mTASK gives a (010)-cut slab of HCdOF (about 11 Å thick (on the ordered crystal's own axes), with Br for the outermost F) a VBM depth below vacuum of 6.84 eV.
PBEsol+DMFT predicts that Ti₄RhCo [P4/mmm] has a maximum long-time d-shell magnetic moment in the paramagnetic phase of 0.306 μB, a largest instantaneous d-electron local moment of 1.647 μB and a quasiparticle mass enhancement of 1.312.
MS-PBEl gives a neutral H interstitial in KInW2O8 [P-3m1] (36-atom cell) a net spin magnetization integrated over the cell of 1 μB.
HSE06 gives a (100)-cut slab of Sc₆CN₂ (about 14 Å thick (on the ordered crystal's own axes), with Al for the outermost Sc) an electron work function of 4.10 eV.
LDA predicts that a (0001)-cut slab of HfSi₂ (about 11 Å thick) has an average DOS within approximately ±0.2 eV of the Fermi level of 0.369 states/eV per atom.
PBEsol predicts that Ga on the Al site (Ga(Al)) (next to 6 Al, 3 Co, 4 Ir and 1 Rh) in Ir₂RhCoAl₄ [R-3m] (1 in 16) has an average DOS within approximately ±0.4 eV of the Fermi level of 0.380 states/eV per atom.
HSE06 gives Sc₂ZnO₄ [R3m] a computed largest E_g near the Fermi energy of 5.249 eV and a computed E_LUMO − E_HOMO of 5.249 eV.
r²SCAN gives CoAsS [Pmn2₁] (remark: doubtful: the gap is so narrow that the bands may be crossed or inverted) a computed E_gap of 0.04 eV. Experiment gives CoAsS (cobaltite, Pca21) a band gap of 0.6 eV (298 K).
GW (G0W0@r2SCAN) predicts that a neutral As antisite on the P site (As(P)) in Ga₂Al₃PAs₄ [R3m] (70-atom cell) has a computed largest E_g near the Fermi energy of 2.117 eV and a computed E_LUMO − E_HOMO of 2.117 eV.
PBEsol gives Ta₅W₄Pd [P4/mmm] a computed E_gap of 0.00 eV.
PBEsol predicts that the InGaAl₃P₅(11-20) surface [R3m] (7.8 Å film) has a VBM depth below vacuum of 5.58 eV.
vdW-DF3-opt2 predicts that Zr on the Sr site (Zr(Sr)) in SrNiSn₃ [I4mm] (1 in 5) has an average DOS within approximately ±0.4 eV of the Fermi level of 0.433 states/eV per atom.